Task: estimate the r²SCAN+rVV10 result for Lu₂Cs₃Cl₉ [R-3c].
Answer: energy above the ground-state hull 0.0 meV atom⁻¹, cohesive energy 4.27 eV/atom and density ρ 4.16 g/cc

Task: estimate the r²SCAN+rVV10 result for NpBa₂Cs₃S₆ [C2/m].
Answer: Ba-site V_zz 8.17 ×10²¹ V/m², Ba-site field-gradient asymmetry parameter 0.16, absolute value of the nuclear quadrupole coupling constant of barium 46.6 MHz and highest NQR transition frequency for Ba 23.4 MHz

Task: estimate the DFT-r2SCAN result for GaZr₂Si [P2₁/m].
Answer: interband ε_2 averaged over 800–2500 nm 22

Task: estimate the DFT-r2SCAN result for Cu3Zn2Ga [Cmmm].
Answer: resistivity × MFP, worst axis 10.1 ×10⁻¹⁶ Ω m²

Task: estimate the DFT-r2SCAN result for UNH [R-3m].
Answer: imaginary dielectric function ε_2 (interband only) at 3 eV 2.8 and imaginary dielectric function ε_2 (interband only) at 5 eV 6.3

Task: estimate the DFT-r2SCAN result for Zn₄AgTi₃ [Pmmm].
Answer: logarithmic volume derivative of the magnetic moment 3.50 and bulk modulus (K) 111 GPa

Q: What does r²SCAN+U+rVV10 give for MoKOCl₄ [P2₁/c]?
A: The energy above the ground-state hull is 0.0 meV atom⁻¹ and the density ρ is 2.88 g/cc.

Q: What does DFT-r2SCAN give for beta-Ni₂ThP₂?
A: The absorption cross section per unit volume of a small sphere in water from 400 to 700 nm is 13 μm²/μm³ and the absorption cross section per unit volume of a small sphere in water from 700 to 1350 nm is 5.4 μm²/μm³.

Q: What does DFT-r2SCAN give for BaY4Au5 [P4/mmm]?
A: The imaginary dielectric function ε_2 (interband only) at 0.5 eV is 108, the imaginary dielectric function ε_2 (interband only) at 0.75 eV is 44, the imaginary dielectric function ε_2 (interband only) at 1 eV is 23, the imaginary dielectric function ε_2 (interband only) at 1.25 eV is 13, the imaginary dielectric function ε_2 (interband only) at 1.5 eV is 8.2 and the imaginary dielectric function ε_2 (interband only) at 2 eV is 6.0.

Task: estimate the r²SCAN+rVV10 result for C₁₄H₁₄N₄O₄Zn [Cc].
Answer: B_0 15 GPa

Q: What does DFT-r2SCAN give for TiHf₅N₅ [C2/m]?
A: The average QTAIM charge of Hf is 1.63 e, the average QTAIM charge of Ti is 1.74 e and the average QTAIM charge of N is -1.98 e.

Q: What does DFT-r2SCAN give for Ga₄Pt₃MgSr₂ [P-4m2] (remark: metallic, and in good metals electrons carry most of the heat)?
A: The K/G is 3.40, the v_l is 3.77 km/s, the sound velocity v_T (shear mode) is 1.73 km/s, the mean sound speed is 1.95 km/s, the Θ_D is 213 K and the lower limit of lattice thermal conductivity is 0.54 W/(m·K).

Q: What does r²SCAN+U+rVV10 give for MoCs₂I₂Cl₄ [I4/mmm]?
A: The largest local spin moment inside an integration sphere is 1.44 Bohr magnetons.

Q: What does DFT-r2SCAN give for PdIr₂Hf [P4/mmm]?
A: The DOS at E_F is 0.56 per eV per atom.

Q: What does r²SCAN+rVV10 give for Y8Ge3Te4Se [R-3m]?
A: The imaginary dielectric function ε_2 (interband only) at 0.5 eV is 4.5, the imaginary dielectric function ε_2 (interband only) at 0.75 eV is 1.1, the imaginary dielectric function ε_2 (interband only) at 1 eV is 1.5, the imaginary dielectric function ε_2 (interband only) at 1.25 eV is 5.0, the imaginary dielectric function ε_2 (interband only) at 1.5 eV is 8.4 and the imaginary dielectric function ε_2 (interband only) at 2 eV is 10.

Task: estimate the DFT-r2SCAN result for Al₂Cu₃PdTi₂ [P-4m2].
Answer: minimum Ti–Cu interatomic distance 2.59 Å, minimum Cu–Al interatomic distance 2.60 Å and minimum Pd–Al interatomic distance 2.63 Å

Task: estimate the r²SCAN + SOC result for Fr2LiGdBr6 [Fm-3m].
Answer: Gd orbital moment for magnetization along the a axis 0.016 Bohr magnetons

Q: What does DFT-r2SCAN give for Au₂Fe₃ [I4/mmm]?
A: The logarithmic volume derivative of the magnetic moment is 0.42 and the bulk modulus (K) is 159 GPa.

Task: estimate the DFT-r2SCAN result for MoMnN₂ [P6₃/mmc].
Answer: conduction-band effective mass 0.75 mₑ

Q: What does r²SCAN+U give for ScMn₂O₆ [P-31m]?
A: The lightness in the CIE L*a*b* color space is 51, the colour parameter a* is -1, the CIELAB yellow-blue coordinate b* is -8 and the colour coordinate C* (CIELAB) is 8.

Task: estimate the DFT-r2SCAN result for Au₁₀Cu₂Sr [Fmmm].
Answer: interband ε_2 averaged over 800–2500 nm 47

Task: estimate the r²SCAN+rVV10 result for Nb₂KCl₁₁ [P-1].
Answer: 45 component of the elastic stiffness tensor in Voigt notation 1.9 GPa, 46 component of the elastic stiffness tensor in Voigt notation -0.1 GPa and 56 component of the elastic stiffness tensor in Voigt notation -0.9 GPa

Task: estimate the DFT-r2SCAN result for AuCuMgY [F-43m].
Answer: imaginary dielectric function ε_2 (interband only) at 3 eV 9.7 and imaginary dielectric function ε_2 (interband only) at 5 eV 6.1

Q: What does r²SCAN+rVV10 give for ordered CaSe₀.₇₅S₀.₂₅ [P4/mmm]?
A: The enthalpy of formation is -2.37 eV/atom.

Q: What does DFT-r2SCAN give for PdNi₆V₂ [C2/m]?
A: The minimum V–Ni interatomic distance is 2.42 Å, the shortest Ni–Ni bond length is 2.47 Å and the minimum Ni–Pd interatomic distance is 2.54 Å.

Task: estimate the DFT-r2SCAN result for Zn₁₀Pd₂Sc [Fmmm].
Answer: Re(ε) at 633 nm -8.3 and Im(ε) at 633 nm 14

Q: What does r²SCAN+rVV10 give for Y4MgSe7 [Cm]?
A: The minimum Mg–Se interatomic distance is 2.65 Å and the minimum Y–Se interatomic distance is 2.77 Å.

Q: What does DFT-r2SCAN give for Zn₂Pt₂Mg₃ [C2/m]?
A: The enthalpy of formation is -0.54 eV/atom.

Task: estimate the DFT-r2SCAN result for SnGaPd₄ [Pnma].
Answer: calculated bandgap 0.00 eV

Q: What does DFT-r2SCAN give for InZn₂Sr₂ [C2/c]?
A: The imaginary dielectric function ε_2 (interband only) at 0.5 eV is 65, the imaginary dielectric function ε_2 (interband only) at 0.75 eV is 57, the imaginary dielectric function ε_2 (interband only) at 1 eV is 44, the imaginary dielectric function ε_2 (interband only) at 1.25 eV is 37, the imaginary dielectric function ε_2 (interband only) at 1.5 eV is 27 and the imaginary dielectric function ε_2 (interband only) at 2 eV is 12.

Q: What does r²SCAN+rVV10 give for ordered AgSn₀.₅Si₀.₅Te₂ [Fmm2]?
A: The calculated rate of change of the minimum vertical gap with the natural logarithm of volume is -1.06 eV and the bulk modulus (K) is 34.5 GPa.

Task: estimate the r²SCAN shifted to the HSE06 gap result for GaPdTeO₆ [C2/c].
Answer: n (λ = 589 nm, E at 23° to a) 3.27, refractive index along the b axis at 589 nm 3.66 and refractive index at 589 nm at 21° to the c axis 4.22